r2SCAN+rVV10 gives the (111) monoclinic SrSe$_{2}$F$_{10}$ surface [No. 15] (terminated by F over a half-occupied layer of F, F (out of SeF$_{2}$), a half-occupied layer of F, a half-occupied layer of F, SeF (out of SeF$_{2}$), a half-occupied layer of F, Se and Sr, from the bulk band edges) an E$_{vac}$ − E$_{VBM}$ of 9.4 eV. r²SCAN predicts that the complex formed by Y on the Al site and Li on the Al site in 2H-AlN has a metastable (1-/0) CTL above the VBM of 0.67 eV. r²SCAN gives the (100) monoclinic Bi$_{7}$O$_{5}$F$_{11}$ surface [No. 5] (terminated by F over BiF) an energy separation of unfilled surface states below the conduction-band bottom of 0.13 eV and an azimuthally averaged tensile surface stress of 0.3 N/m. r2SCAN+rVV10 predicts that the (001) surface of K2Na(CO3)(HCO3)·2H2O [Pnma] (ending in H over 2 O, from the bulk band edges) has an E$_{vac}$ − E$_{VBM}$ of 6.4 eV. r2SCAN+rVV10 with HSE06 band edges predicts that Fe on Cu's site in BaYCuTe2Se [Cmcm] has a (0/1+) CTL above the VBM of 0.73 eV and a (0/1+) CTL below the CBM of 0.54 eV. r²SCAN predicts that the (10$\bar{1}$2) face of trigonal Zr$_{2}$TiC$_{3}$ (zirconium titanium carbide) [No. 164] (terminated by Zr$_{2}$TiC$_{3}$ over Zr$_{2}$TiC$_{3}$) has a surface energy γ of 1.7 J/m2. r2SCAN+rVV10 with HSE06 band edges gives Se on Te's site in Ag2Al2TeSe3 [C2] (in the growth that favours it most) (remark: Its formation energy is below zero at every Fermi level, so either the crystal takes up this defect in bulk, or a competing phase that would limit it isn't listed) a formation energy (E$_{F}$ = E$_{g}$/2) of -0.17 eV. r²SCAN gives a self-trapped hole in BaY2O4 [Pnma] a self-trapping energy E$_{ST}$ of 0.46 eV, an energy level above the valence band maximum of 1.60 eV, a structural distortion energy ΔE$_{dist}$ of 1.14 eV and a migration barrier of 0.06 eV. r2SCAN+rVV10 predicts that a random mixed crystal of (Bi$_{0.9585}$Ru$_{0.0415}$)$_{2}$Te$_{3}$ [No. 166] has a mixing enthalpy of 10.5 meV atom⁻¹, an interaction parameter Ω of 0.656 eV per shared site, a spin magnetisation per atom of 0.02 μB/atom, a volumetric mass density of 7.61 g/cm^3 and a V/V$_{Vegard}$ − 1 of 0.3 %. r2SCAN+rVV10 predicts that a random mixed crystal of InGaAs (In fraction 0.378) [No. 216] has a mixing enthalpy of 17.7 meV atom⁻¹, an interaction parameter Ω of 0.150 eV per shared site, a volumetric mass density of 5.48 g/cm^3 and a V/V$_{Vegard}$ − 1 of -0.1 %. r²SCAN gives a random mixed crystal of Pd$_{0.254}$Au$_{0.746}$ [No. 225] a mixing enthalpy of -75.1 meV atom⁻¹, an interaction parameter Ω of -0.397 eV per shared site, a spin magnetisation per atom of 0.00 μB/atom, a volumetric mass density of 17.18 g/cm^3 and a V/V$_{Vegard}$ − 1 of -0.2 %. RPA+ on HSE06's orbitals predicts that B interstitial migration in SiO$_{2}$ (α-quartz, 1- charge state) (remark: The r2SCAN search in the smaller supercell gave a path whose top lies 0.4 eV above this path's highest saddle in that same cell; this method missed its lab check) has an E$_{m}$ (3D) of 2.50 eV. r²SCAN gives Pd interstitial migration in GaAs (gallium arsenide) (zinc-blende, neutral charge state) an E$_{m}$ (3D) of 0.11 eV. r2SCAN with HSE06 band edges gives S on P's site in Sr3Al2P4 [C2/c] (site 8f at 0.16 0.08 0.58) a (0/1+) CTL above the VBM of 1.93 eV and a (0/1+) CTL below the CBM of 0.04 eV. r2SCAN+rVV10 with HSE06 band edges gives a H interstitial defect in rhombohedral CdGaSbSe [No. 160] (under the most favorable growth conditions for the defect) a formation energy (E$_{F}$ = E$_{g}$/2) of 1.73 eV. r²SCAN gives a self-localized hole in tetragonal AgGaSiS$_{4}$ [No. 82] a self-trapping energy E$_{ST}$ of 0.06 eV, an energy level above the valence band maximum of 0.47 eV and a structural distortion energy ΔE$_{dist}$ of 0.41 eV.